Calculated properties

tetragonal V2MoSi2 (P4/mbm, no. 127) by DFT-r2SCAN -> density 6.294 g/cm³, mean distance to the nearest neighbour 2.432 Å, lattice constant a 6.435 Å, lattice constant c 3.236 Å, mean distance from the Mo site to its 4 nearest neighbours 2.523 Å
monoclinic CaPb2MoO6 (C2/m, no. 12) by DFT-HSE06 -> density 7.571 g/cm³, mean distance to the nearest neighbour 2.059 Å, lattice constant a 9.831 Å, lattice constant b 5.768 Å, lattice constant c 6.028 Å, β of the conventional cell 123.9 °